Computed values

At the LDA level, Vac(Cl)⁰ (site 1 of 2) in Na₅Cl₄Br [#166] (30-atom cell, μ_i = μ_i(pure element)) (remark: doubtful: it includes the strain energy of another functional's geometry) shows a formation energy of 4.88 eV.
At the MACE-MPA-0 (machine-learned potential) level, Hf(Nb)⁰ in NbHfC₂ [#123] (32-atom cell, μ_i = μ_i(pure element)) shows a formation energy of -0.90 eV.
According to LDA, Sᵢ⁰ in ZnS [#8] (supercell size: 30 atoms, chemical potential limit: Zn-rich) (remark: doubtful: it includes the strain energy of another functional's geometry) has a formation energy of 3.55 eV.
According to LDA, a neutral Ti interstitial in Hf2ZrTiO8 [I-4] (24-atom cell, from the pure elements) (remark: doubtful: it includes the strain energy of another functional's geometry) has a formation energy of 0.73 eV.